DFT results

When a (010) film of calcium iridium boride CaIr2B2 (~9 Å thick, outermost Ca replaced by Mg) is calculated with DFT-r2SCAN, the DOS within ~0.2 eV of E_F is 0.339 states/eV per atom.
We ran DFT-PBEsol on the (0001) surface of Cr3Fe (R-3m) (5.6 Å film) (remark: doubtful) and found that its DOS within ~0.2 eV of E_F is 1.120 states/eV per atom, its spin polarization near the Fermi level is 19.91 % and its maximum atom-resolved spin moment is 2.319 Bohr magnetons.
We ran DFT-r2SCAN on the (110) face of V-Mn-Fe compound V5MnFe4 (P4/mmm, tetragonal) (4.0 Å thick) (remark: doubtful) and found that its DOS within ~0.2 eV of E_F is 0.779 states/eV per atom, its spin polarization near the Fermi level is -23.58 % and its maximum atom-resolved spin moment is 3.387 Bohr magnetons.
When the (010) surface of TaMoN (Cm) (4.4 Å film) is calculated with DFT-HSE06, the DOS within ~0.2 eV of E_F is 0.282 states/eV per atom.
We ran vdW-DF3-opt2 on the (100) face of magnesium tantalum germanide MgTaGe (P4/nmm, tetragonal) (11.9 Å thick) and found that its DOS within ~0.2 eV of E_F is 0.557 states/eV per atom.
When a sheet of titanium molybdenum sulfide TiMo2S6 (Cm, monoclinic) (2-layer-thick film) is calculated with rVV10, the DOS within ~0.2 eV of E_F is 0.366 states/eV per atom.
When the (001) face of scandium palladium silicide ScPdSi (Pnma, orthorhombic) (7.5 Å thick) is calculated with DFT-PBEsol, the DOS within ~0.2 eV of E_F is 0.838 states/eV per atom.
We ran DFT (LDA) on the (0001) face of Cu-Sn compound Cu2Sn3 (R-3c, rhombohedral) (5.2 Å thick) and found that its DOS within ~0.2 eV of E_F is 0.452 states/eV per atom.